Calculated properties

the gas-phase oxidative addition Ir(hfac)(CO) + NH3 → IrH(hfac)(NH2)(CO), hfac: hexafluoroacetylacetonate; transition-state theory with Eckart tunneling on r2SCAN-D4//ωB97X-D3(BJ) (remark: the same calculation in ωB97M-V missed its lab check on rates; in ωB97M-V at 300 °C it's limited by collisions, so only an upper bound; overstated, as the saddle lies below the reactants; may be far slower at low pressure; the pair may be trapped as a complex); log10 of the high-pressure-limit rate constant (cm³ molecule⁻¹ s⁻¹) at 100 °C: -9.3; log10 of the high-pressure-limit rate constant (cm³ molecule⁻¹ s⁻¹) at 200 °C: -9.2; log10 of the high-pressure-limit rate constant (cm³ molecule⁻¹ s⁻¹) at 300 °C: -9.2; log10 of the high-pressure-limit rate constant (cm³ molecule⁻¹ s⁻¹) at 400 °C: -9.1
ligand redistribution MoOCl3(g) + SiH(CH3)3(g) → MoH(O)Cl2(g) + SiCl(CH3)3(g); transition-state theory with Eckart tunneling on r2SCAN-D4//ωB97X-D3(BJ) (remark: not checked against measurements); log10 of the high-pressure-limit rate constant (cm³ molecule⁻¹ s⁻¹) at 100 °C: -19.1; log10 of the high-pressure-limit rate constant (cm³ molecule⁻¹ s⁻¹) at 200 °C: -18.4; log10 of the high-pressure-limit rate constant (cm³ molecule⁻¹ s⁻¹) at 300 °C: -17.9; log10 of the high-pressure-limit rate constant (cm³ molecule⁻¹ s⁻¹) at 400 °C: -17.5
gas-phase reaction Al(CH3CH(CH3)O)(CH3)2 + SiF(OH)(OSiH3)2 → Al(OSiF(OSiH3)2)(CH3CH(CH3)O)(CH3) + CH4, second reactant: a molecular model of a silanol beside a fluoride; surface modeled: silica; transition-state theory with Eckart tunneling on PBE0-D3(BJ)//ωB97X-D3(BJ) (remark: not checked against measurements; overstated, as the saddle lies below the reactants); log10 of the high-pressure-limit rate constant (cm³ molecule⁻¹ s⁻¹) at 100 °C: -13.4; log10 of the high-pressure-limit rate constant (cm³ molecule⁻¹ s⁻¹) at 200 °C: -14.5; log10 of the high-pressure-limit rate constant (cm³ molecule⁻¹ s⁻¹) at 300 °C: -15.2; log10 of the high-pressure-limit rate constant (cm³ molecule⁻¹ s⁻¹) at 400 °C: -15.6
silyl-transfer reaction AlCl3 + SiH2Cl2 → Al(SiHCl2)Cl2 + HCl in the gas phase; transition-state theory with Eckart tunneling on PBE0-D3(BJ)//ωB97X-D3(BJ) (remark: not checked against measurements); log10 of the high-pressure-limit rate constant (cm³ molecule⁻¹ s⁻¹) at 100 °C: -33.8; log10 of the high-pressure-limit rate constant (cm³ molecule⁻¹ s⁻¹) at 200 °C: -29.7; log10 of the high-pressure-limit rate constant (cm³ molecule⁻¹ s⁻¹) at 300 °C: -27.0; log10 of the high-pressure-limit rate constant (cm³ molecule⁻¹ s⁻¹) at 400 °C: -25.0